Calculated properties

Q: What does rev-vdW-DF2 give for the band of the C-C stretch of CH3 bonded to C (one mode per cell) at the reacting site before the step Et* + H* → C2H6 (earlier: C2H6 dissociates at a bond to H) on adsorbate-free Rh(111) (1.0 nm² supercell) (remark: not checked against measurements)?
A: The IR intensity per cell from the dynamic dipole normal to the surface is 0.5 km/mol.

Q: What does rev-vdW-DF2 give for the band of the Si-H stretch of SiH bonded to three Si (4 modes per cell) beside the reacting site before the step SnCl4(g) → SnCl3* + Cl* (at two bonded surface atoms (bare Si and bare Si)) on Si(110) covered with hydrogen except at the reacting site (1.3 nm² supercell) (remark: not checked against measurements)?
A: The IR intensity per cell from the dynamic dipole normal to the surface is 38 km/mol.

Task: estimate the r2SCAN+rVV10 result for the band of the symmetric Mo-O stretch of OH bonded to three Mo (one mode per cell) at the reacting site after the step H2O → OH* + H* (H2O dissociates at a bond to H) on adsorbate-free Mo(110) (1.1 nm² supercell) (remark: not checked against measurements; the product may have lower forms).
Answer: IR intensity per cell from the dynamic dipole normal to the surface 0.5 km/mol

Q: What does PBEsol give for the band of the antisymmetric Hf-O stretch of O bonded to three Hf and Mo (mixed with the Hf-O stretch of OH bonded to two Hf; the higher in wavenumber of 2 such; one mode per cell) at the reacting site after the step O-H* + MoF6 → O-MoF5* + HF on hydroxylated m-HfO2(-111) with 2.3 terminal and 2.3 bridging OH groups per nm² (1.3 nm² supercell) (remark: not checked against measurements; other bonds also changed, which the equation doesn't show; the product may have lower forms; less sure, as it couples to atoms that were held; rough, from few k-points)?
A: The IR intensity per cell summed over both in-plane directions is 84 km/mol.

Q: What does rev-vdW-DF2 give for the band of the O-H stretch of OH bonded to Ru (one mode per cell) at the reacting site after the step O-Ru(C5H5)* + H2O + H2O → O-Ru(OH)* + CpH + H2O (earlier: RuCp2 binds at O-H and loses Cp as CpH) on alpha-cristobalite SiO2 (101) surface carrying 4.9 × 10¹⁴ single silanols/cm² (1.6 nm² supercell) (remark: not checked against measurements; the product may have lower forms)?
A: The IR intensity per cell from the dynamic dipole normal to the surface is 11 km/mol.

Q: What does rev-vdW-DF2 give for the band of the O-H stretch of weakly hydrogen-bonded OH bonded to two Zn (one mode per cell) at the reacting site before the step O-SiH3* + H2O → O-SiH2(OH)* + H2 (earlier: SiH3(NiPr2) binds at O-H and loses NiPr2 as HNiPr2) on a-InGaZnO4 (6.9 OH/nm²) (1.2 nm² supercell) (remark: not checked against measurements; one small patch, and a learned potential made the glass)?
A: The IR intensity per cell from the dynamic dipole normal to the surface is 16 km/mol.

Q: What does rev-vdW-DF2 give for the band of the umbrella of CH3 bonded to N (6 modes per cell) at the reacting site after the step O-H* + Hf(NMe2)4 → O-Hf(NMe2)3* + HNMe2 on AlN(10-10), with one OH on each top Al and one H on each top N (0.9 nm² cell) (remark: not checked against measurements; the product may have lower forms)?
A: The IR intensity per cell from the dynamic dipole normal to the surface is 1.0 km/mol.

Task: estimate the r2SCAN+rVV10 result for the band of the bend of NH bonded to Ru and Si (mixed with the bend of CH bonded to two C and Ru; the higher in wavenumber of 2 such; one mode per cell) at the reacting site after the step N-H* + Ru(EtCp)(dmpd) → N-Ru(EtCp)* + Hdmpd (dmpd = 2,4-dimethylpentadienyl) on β-Si3N4(0001) covered with NH2 (6.0 nm⁻²) and NH (6.0 nm⁻²) (1.5 nm² supercell) (remark: not checked against measurements; the product may have lower forms).
Answer: IR intensity per cell from the dynamic dipole normal to the surface 41 km/mol

Task: estimate the PBEsol result for the band of the antisymmetric Hf-Cl stretch of Cl bonded to Hf (one mode per cell) at the reacting site after the step O-H* + HfCl4 → O-HfCl3* + HCl on Ge(100)-2×1 saturated with one OH and one H per dimer (OH groups aligned on one side of the row) (1.3 nm² supercell) (remark: not checked against measurements; the product may have lower forms; rough, from few k-points).
Answer: IR intensity per cell summed over both in-plane directions 110 km/mol

Q: What does rev-vdW-DF2 give for the band of the rock of CH3 bonded to Si (the higher in wavenumber of 2 such; 2 modes per cell) at the reacting site after the step SiMe3(NMe2) → SiMe3* + NMe2* on bare hexagonal La2O3(0001) (1.2 nm² cell) (remark: not checked against measurements; the product may have lower forms)?
A: The IR intensity per cell from the dynamic dipole normal to the surface is 0.7 km/mol.

Task: estimate the PBEsol result for the band of the antisymmetric deformation of CH3 bonded to N (mixed with the umbrella of CH3 bonded to N; the higher in wavenumber of 2 such; 2 modes per cell) at the reacting site before the step NMe2* → NMe* + CH3* (earlier: NMe2 is adsorbed alone) on adsorbate-free Ru(0001) (1.0 nm² supercell) (remark: not checked against measurements).
Answer: IR intensity per cell from the dynamic dipole normal to the surface 2.3 km/mol

Q: What does PBEsol give for the band of the In-O stretch of O bonded to In and Mo (mixed with the Mo-Cl stretch of Cl bonded to Mo; one mode per cell) at the reacting site after the step O-H* + MoO2Cl2 → O-MoO2Cl* + HCl on hydroxylated bixbyite In2O3(111), with 3.4 bridging OH per nm² (1.8 nm² cell) (remark: not checked against measurements; noisy force constants; the product may have lower forms)?
A: The IR intensity per cell from the dynamic dipole normal to the surface is 3.9 km/mol.

Q: What does r2SCAN+rVV10 give for the band of the Mo-O stretch of O bonded to Mo and two Ti (mixed with the symmetric Mo-O stretch of O bonded to Mo and Ti; one mode per cell) at the reacting site after the step MoO2Cl* → MoO2* + Cl* (earlier: MoO2Cl2 dissociates at its bond to Cl) on anatase TiO2(101), bare (1.2 nm² supercell) (remark: not checked against measurements; the product may have lower forms; less sure, as it couples to atoms that were held)?
A: The IR intensity per cell from the dynamic dipole normal to the surface is 28 km/mol.

Q: What does r2SCAN+rVV10 give for the band of the bend of CH bonded to two C and Ir (mixed with the C-C stretch of CH bonded to two C and Ir; the 3rd highest in wavenumber of 6 such; 2 modes per cell) at the reacting site after the step RuCp2 → Ru(C5H5)* + C5H5* on O/Ir(111) at θ = 1/4 ML, fcc hollow sites, (2×2) (1.0 nm² supercell) (remark: not checked against measurements; the product may have lower forms)?
A: The IR intensity per cell from the dynamic dipole normal to the surface is 0.0 km/mol.

Task: estimate the PBEsol result for the band of the symmetric C-H stretch of CH3 bonded to N (one mode per cell) at the reacting site after the step SiMe3(NMe2) → SiMe3* + NMe2* on W(110), with half a layer of O in threefold hollows (2×1) (1.1 nm² cell) (remark: not checked against measurements; the product may have lower forms).
Answer: IR intensity per cell from the dynamic dipole normal to the surface 5.9 km/mol

Q: What does rev-vdW-DF2 give for the band of the Al-O stretch of OH bonded to two Al (3 modes per cell) at the reacting site after the step O-H* + HfCl4 → O-HfCl3* + HCl on hydroxylated α-Al2O3(0001), with 15.3 bridging OH per nm² (1.4 nm² cell) (remark: not checked against measurements; the product may have lower forms; less sure, as it couples to atoms that were held)?
A: The IR intensity per cell from the dynamic dipole normal to the surface is 8.4 km/mol.